compound & case & theory & remark & result \\
\hline
a 4-atom Ru cluster on α-cristobalite SiO2(101) with 2.4 OSiMe3 and 2.4 OH per nm² & lowest form found, unreacted with the surface & rev-vdW-DF2 & the same calculation in r2SCAN+rVV10 missed its lab check; may include a change of the surface itself; an atom lies within the surface; the flat form isn't level & energy per atom above the bulk-metal reference 3.52 eV; E_bind per atom, free-atom reference (positive = stable) 3.64 eV \\
Au_2 on TiN(111):F, with F in all sites of the next N layer & best structure from the search, no reaction with the substrate & r²SCAN+rVV10 & this method missed its lab check; an idealized termination & energy per atom above the bulk-metal reference 2.33 eV; E_bind per atom, free-atom reference (positive = stable) 1.49 eV \\
adsorbed palladium cluster of 3 atoms on clean TaC(100) & best structure from the search, no reaction with the substrate & r²SCAN+rVV10 & this method missed its lab check; this method wrongly makes the bulk metal magnetic & energy per atom above the bulk-metal reference 0.43 eV \\
Mo_2/m-ZrO2(-111) (clean surface) & best structure from the search, no reaction with the substrate & rev-vdW-DF2 & the same calculation in r2SCAN+rVV10 missed its lab check & energy per atom above the bulk-metal reference 3.15 eV; E_bind per atom, free-atom reference (positive = stable) 3.61 eV \\
a 4-atom Ti cluster on bare GaN(10-10) & lowest form found, unreacted with the surface & r²SCAN+rVV10 & this method missed its lab check; rests on an intact structure that is metastable against reacting with the surface; the program warned about an electronic state; the flat form isn't level & energy per atom above the bulk-metal reference 0.49 eV; E_bind per atom, free-atom reference (positive = stable) 4.39 eV; energy cost of dividing into two surface-bound clusters with 2 and 2 atoms -0.67 eV \\
W_2 on Cl-terminated Si(100)-(2×1), one Cl per dimer atom & putative ground state, reactive adsorption included & PBEsol & the same calculation in r2SCAN+rVV10 missed its lab check; it reacts with the surface, and a lower structure may well be missing & energy per atom above the bulk-metal reference 2.34 eV; E_bind per atom, free-atom reference (positive = stable) 6.81 eV \\
2-atom Pd nucleus on an Ir(111) substrate & best structure from the search, no reaction with the substrate & RPBE & the same calculation in r2SCAN+rVV10 missed its lab check; this method wrongly makes the bulk metal magnetic & energy per atom above the bulk-metal reference 0.11 eV \\
a 5-atom Pd cluster on Pt(111) & lowest form found, unreacted with the surface & RPBE & the same calculation in r2SCAN+rVV10 missed its lab check; this method wrongly makes the bulk metal magnetic & energy per atom above the bulk-metal reference 0.28 eV \\
Al_4/1T-SnS2 (monolayer) & best structure from the search, no reaction with the substrate & rev-vdW-DF2 & the same calculation in r2SCAN+rVV10 missed its lab check; rests on an intact structure that is metastable against reacting with the surface; the flat form isn't level & energy per atom above the bulk-metal reference 0.25 eV; E_bind per atom, free-atom reference (positive = stable) 3.09 eV; energy cost of dividing into two surface-bound clusters with 2 and 2 atoms 1.54 eV \\
adsorbed cobalt cluster of 4 atoms on clean IrO2(110) & best structure from the search, no reaction with the substrate & RPBE & the same calculation in r2SCAN+rVV10 missed its lab check; the thin slab distorts & energy per atom above the bulk-metal reference 0.72 eV; E_bind per atom, free-atom reference (positive = stable) 3.63 eV; energy cost of dividing into two surface-bound clusters with 2 and 2 atoms 1.23 eV \\
cluster of 6 Co atoms on a MoTe2 monolayer & best structure from the search, no reaction with the substrate & r²SCAN+rVV10 & this method missed its lab check; an atom lies within the surface; a larger cell may hold a lower, longer shape; rests on an intact structure that is metastable against reacting with the surface; the reference is hcp Co, though this method puts fcc lower & energy per atom above the bulk-metal reference 1.96 eV \\
a 5-atom Pd cluster on bare TiC(100) & lowest form found, unreacted with the surface & r²SCAN+rVV10 & this method missed its lab check; this method wrongly makes the bulk metal magnetic & energy per atom above the bulk-metal reference 0.50 eV \\